Calculated properties

Mg2Sc2Pd5Pt7 (I-42m, #121); WC (remark: doubtful: it includes the strain energy of another functional's geometry); formation energy referenced to the P4/mmm phases of MgScPd6 and MgScPt6: -5.377 meV per atom